Computed values

LiNbO3-type ScFeO3 [R3c]
functional: r2SCAN+U
rms displacement at 298 K (Fe, c): 0.066 Å
rms displacement at 298 K (Fe, perpendicular to c): 0.064 Å
rms displacement at 298 K (Sc, c): 0.066 Å
rms displacement at 298 K (Sc, perpendicular to c): 0.065 Å
rms displacement at 298 K (O, c): 0.075 Å
rms displacement at 298 K (O, perpendicular to c): 0.070 Å

TmFeO3 [Pnma]
functional: r2SCAN+U
rms displacement at 298 K (Tm, a): 0.059 Å
rms displacement at 298 K (Tm, b): 0.075 Å
rms displacement at 298 K (Tm, c): 0.068 Å
rms displacement at 298 K (Fe, a): 0.062 Å
rms displacement at 298 K (Fe, b): 0.062 Å
rms displacement at 298 K (Fe, c): 0.063 Å

SnCa2Te3 [Immm]
functional: r2SCAN+rVV10
rms displacement at 298 K (Ca, a): 0.109 Å
rms displacement at 298 K (Ca, b): 0.113 Å
rms displacement at 298 K (Ca, c): 0.111 Å
rms displacement at 298 K (Sn, a): 0.128 Å
rms displacement at 298 K (Sn, b): 0.138 Å
rms displacement at 298 K (Sn, c): 0.129 Å

Pt2Se3 [R-3m]
functional: r2SCAN+rVV10
rms displacement at 298 K (Pt, c): 0.095 Å
rms displacement at 298 K (Pt, perpendicular to c): 0.071 Å
rms displacement at 298 K (Se, c): 0.098 Å
rms displacement at 298 K (Se, perpendicular to c): 0.080 Å

PdNa2P2O7 [C2/c]
functional: r²SCAN
rms displacement at 298 K (Na, a): 0.133 Å
rms displacement at 298 K (Na, b): 0.110 Å
rms displacement at 298 K (Na, c): 0.115 Å
rms displacement at 298 K (Pd, a): 0.090 Å
rms displacement at 298 K (Pd, b): 0.097 Å
rms displacement at 298 K (Pd, c): 0.096 Å

Tb3NS3 [Pnma]
functional: r²SCAN
rms displacement at 298 K (Tb, a): 0.083 Å
rms displacement at 298 K (Tb, b): 0.074 Å
rms displacement at 298 K (Tb, c): 0.085 Å
rms displacement at 298 K (N, a): 0.083 Å
rms displacement at 298 K (N, b): 0.078 Å
rms displacement at 298 K (N, c): 0.078 Å

olivine MnLiAsO4
functional: r2SCAN+U
rms displacement at 298 K (As, a): 0.076 Å
rms displacement at 298 K (As, b): 0.077 Å
rms displacement at 298 K (As, c): 0.068 Å
rms displacement at 298 K (O, a): 0.103 Å
rms displacement at 298 K (O, b): 0.102 Å
rms displacement at 298 K (O, c): 0.088 Å

K2SrP4O12 [I-4]
functional: r²SCAN
rms displacement at 298 K (O, c): 0.111 Å
rms displacement at 298 K (O, perpendicular to c): 0.113 Å

MnRbSb [P4/nmm]
functional: r2SCAN+rVV10
rms displacement at 298 K (Rb, c): 0.141 Å
rms displacement at 298 K (Rb, perpendicular to c): 0.135 Å
rms displacement at 298 K (Mn, c): 0.117 Å
rms displacement at 298 K (Mn, perpendicular to c): 0.115 Å
rms displacement at 298 K (Sb, c): 0.118 Å
rms displacement at 298 K (Sb, perpendicular to c): 0.105 Å

CsCoCl3·2H2O [Pcca]
functional: r2SCAN+U
rms displacement at 298 K (O, a): 0.143 Å
rms displacement at 298 K (O, b): 0.169 Å
rms displacement at 298 K (O, c): 0.154 Å
rms displacement at 298 K (H, a): 0.182 Å
rms displacement at 298 K (H, b): 0.227 Å
rms displacement at 298 K (H, c): 0.197 Å

Mg2TaVO6 [R3]
functional: r2SCAN+U
rms displacement at 298 K (O, c): 0.076 Å
rms displacement at 298 K (O, perpendicular to c): 0.072 Å

Fe2YGe2 [I4/mmm]
functional: r²SCAN
rms displacement at 298 K (Y, c): 0.086 Å
rms displacement at 298 K (Y, perpendicular to c): 0.071 Å
rms displacement at 298 K (Fe, c): 0.071 Å
rms displacement at 298 K (Fe, perpendicular to c): 0.086 Å
rms displacement at 298 K (Ge, c): 0.077 Å
rms displacement at 298 K (Ge, perpendicular to c): 0.077 Å

Pt2SrO6 [P-31m]
functional: r²SCAN
rms displacement at 298 K (Sr, c): 0.085 Å
rms displacement at 298 K (Sr, perpendicular to c): 0.101 Å
rms displacement at 298 K (Pt, c): 0.091 Å
rms displacement at 298 K (Pt, perpendicular to c): 0.067 Å
rms displacement at 298 K (O, c): 0.114 Å
rms displacement at 298 K (O, perpendicular to c): 0.096 Å

Dy2SrO4 [Pnma]
functional: r²SCAN
rms displacement at 298 K (O, a): 0.087 Å
rms displacement at 298 K (O, b): 0.074 Å
rms displacement at 298 K (O, c): 0.081 Å

BaYGe4N7 [P63mc]
functional: r²SCAN
rms displacement at 298 K (N, c): 0.077 Å
rms displacement at 298 K (N, perpendicular to c): 0.084 Å

VSnCa2O6 [P2_1/c]
functional: r2SCAN+U
rms displacement at 298 K (V, a): 0.059 Å
rms displacement at 298 K (V, b): 0.058 Å
rms displacement at 298 K (V, c): 0.058 Å
rms displacement at 298 K (O, a): 0.077 Å
rms displacement at 298 K (O, b): 0.079 Å
rms displacement at 298 K (O, c): 0.079 Å